DFT results

We ran r2SCAN meta-GGA on a Ni_Si substitutional defect at the Σ5 (310)[001] symmetric tilt GB in NiSi$_{2}$ (fluorite) (substituting on the most compressed Si site, one antisite atom per 0.92 nm²) (remark: not checked against measurements) and found that its segregation energy relative to a substitutional site in bulk NiSi$_{2}$ (negative = favorable segregation) is 0.87 eV.